First-principles data

Crystal  Symmetry  System  Method  Remark  Result
zinc-blende Sn0.5Ge0.5  -  -  r²SCAN  -  average volume per atom 29 Å3/atom
Pb2BF7  R-3m  -  r²SCAN+rVV10  -  elastic shear modulus 12 GPa; elastic modulus 30 GPa
PtGa  P213  -  GGA-PBEsol  -  density ρ 14.92 g/cm3; density of states at the Fermi energy 0.22 per eV per atom
KAc3GeTe3  P21/m  -  r²SCAN+rVV10  -  theoretical energy gap 0.3 eV
ordered Ta0.5Nb0.5Re(211)  Fm-3m  -  GGA-PBEsol  -  γ_surf 3.5 J/m2
Mg3Se2S  Cmc21  -  DD-r²SCANH with spin-orbit coupling  -  theoretical energy gap 4.8 eV
Cr5B4(110)  P42/mmc  spin polarization neglected  GGA-PBEsol  -  γ_surf 3.4 J/m2
GaZr2Sc  P4/mmm  -  r²SCAN  the magnetic order is undecided  net spin moment 0.0 μ_B/atom